First-principles data

- methylated amorphous SiO2 with 2.8 × 10¹⁴ Si-CH3/cm² and 1.4 × 10¹⁴ OH/cm² (SiOCH model), bis(tert-butylimido)bis(dimethylamido)molybdenum adsorbed, slab cell with a surface area of 1.45 nm²: transition-state theory on optB88-vdW//r2SCAN+rVV10 (remark: not checked against measurements; one patch of a glass that a learned potential made; the slab may have a lower form) Arrhenius activation energy of molecular desorption (250 °C) 1.23 eV, log10 of the rate constant of molecular desorption in s⁻¹ (150 °C) 5.5, log10 of the rate constant of molecular desorption in s⁻¹ (250 °C) 8.3, log10 of the rate constant of molecular desorption in s⁻¹ (350 °C) 10.2, log10 of the rate constant of molecular desorption in s⁻¹ (450 °C) 11.6